{"formula": "SrCaTi2O6 (strontium calcium titanium oxide)", "sg": "I-42m, tetragonal", "case": "(100) surface, thickness t = 8.1 Å", "xc": "DFT (PBE)", "conduction band minimum below the vacuum level [eV]": 3.49}
{"formula": "InGaS2", "sg": "R3m", "case": "sheet, 3 layers", "xc": "PBE0@PBE", "remark": "doubtful", "conduction band minimum below the vacuum level [eV]": 3.66}
{"formula": "(010)-oriented Cd3Se4TeZn2 surface", "sg": "Cm, monoclinic", "case": "thickness t = 6.5 Å", "xc": "PBE+D3", "conduction band minimum below the vacuum level [eV]": 3.72}
{"formula": "skippenite (Bi2Se2Te)", "sg": "R-3m", "case": "sheet, 2 layers", "xc": "DFT-LDA", "conduction band minimum below the vacuum level [eV]": 5.04}
{"formula": "(110)-oriented zinc-blende aluminium nitride surface", "case": "thickness t = 18.6 Å", "experiment": "AlN (phase not stated): electron affinity = 1.9 eV (clean surface, approximate)", "xc": "DFT (PBE)", "conduction band minimum below the vacuum level [eV]": 2.85}
{"formula": "HfSnO4 (hafnium tin oxide)", "sg": "Cmmm, orthorhombic", "case": "(100) surface, thickness t = 10.2 Å", "xc": "optB88-vdW", "conduction band minimum below the vacuum level [eV]": 6.68}
{"formula": "GeSb2Te4", "sg": "R3m", "case": "sheet, 1 layer", "xc": "RPBE", "remark": "doubtful", "conduction band minimum below the vacuum level [eV]": 4.43}
{"formula": "S4Se2W3", "sg": "Cm, monoclinic", "case": "two-dimensional (2D) nanosheet, 3-layer", "xc": "PBE+D3(BJ)", "remark": "doubtful", "conduction band minimum below the vacuum level [eV]": 3.40}
{"formula": "(11-20)-oriented AlGaNP surface", "sg": "R3m, rhombohedral", "case": "thickness t = 7.1 Å", "xc": "DFT-LDA", "conduction band minimum below the vacuum level [eV]": 4.49}
{"formula": "AgTaS3 (silver tantalum sulfide)", "sg": "Pnma, orthorhombic", "case": "(001) surface, thickness t = 12.3 Å", "xc": "HSE06@PBE", "conduction band minimum below the vacuum level [eV]": 4.86}
{"formula": "diamond-cubic Ge", "sg": "Fd-3m", "case": "(001) surface, 14.4 Å film, hydrogen-capped", "xc": "HSE06 hybrid DFT", "conduction band minimum below the vacuum level [eV]": 3.51}
{"formula": "WMoS2Se2", "sg": "Pm", "case": "sheet, 2 layers", "xc": "DFT-LDA", "remark": "doubtful", "conduction band minimum below the vacuum level [eV]": 5.22}
{"formula": "2H-tungsten(IV) telluride", "case": "two-dimensional (2D) nanosheet, 2-layer", "xc": "DFT-LDA", "conduction band minimum below the vacuum level [eV]": 3.89}
{"formula": "Pb5SSe4", "sg": "Immm", "case": "(100) surface, 8.7 Å film", "xc": "DFT (PBE)", "conduction band minimum below the vacuum level [eV]": 3.66}
{"formula": "InTe (indium(II) telluride)", "sg": "R3m, rhombohedral", "case": "two-dimensional (2D) nanosheet, 3-layer", "xc": "HSE06 hybrid DFT", "remark": "doubtful", "conduction band minimum below the vacuum level [eV]": 3.88}
{"formula": "(100)-oriented Hf2N2O surface", "sg": "C2/m, monoclinic", "case": "thickness t = 17.8 Å", "xc": "r2SCAN meta-GGA", "conduction band minimum below the vacuum level [eV]": 2.61}
{"formula": "WSSe", "sg": "P-3m1", "case": "sheet, 3 layers", "xc": "LDA+SOC", "remark": "doubtful", "conduction band minimum below the vacuum level [eV]": 3.92}
{"formula": "(11-20)-oriented ordered Mg0.5Zn0.5O surface", "sg": "R-3m, rhombohedral", "case": "thickness t = 7.5 Å", "xc": "DFT (PBE)", "conduction band minimum below the vacuum level [eV]": 3.86}
{"formula": "MgZnSe2", "sg": "P63mc", "case": "(10-10) surface, 7.2 Å film", "xc": "HSE06 hybrid DFT", "conduction band minimum below the vacuum level [eV]": 3.71}
{"formula": "YBi2SbS6", "sg": "Cm", "case": "sheet, 1 layer", "xc": "vdW-DF-cx", "remark": "doubtful", "conduction band minimum below the vacuum level [eV]": 4.94}
{"formula": "(11-20)-oriented ordered Ga0.2Al0.8P surface", "sg": "R3m, rhombohedral", "case": "thickness t = 3.9 Å", "xc": "PBE+D4", "conduction band minimum below the vacuum level [eV]": 3.96}
{"formula": "SnSiO4", "sg": "P-421m", "case": "(100) surface, 4.5 Å film", "xc": "LAK", "conduction band minimum below the vacuum level [eV]": 4.80}
{"formula": "(11-20)-oriented BiIn2P surface", "sg": "R3m, rhombohedral", "case": "thickness t = 8.8 Å", "xc": "DFT (PBEsol)", "conduction band minimum below the vacuum level [eV]": 3.90}
{"formula": "Mo4S6SeTe", "case": "two-dimensional (2D) nanosheet", "xc": "SCAN", "remark": "doubtful", "conduction band minimum below the vacuum level [eV]": 3.94}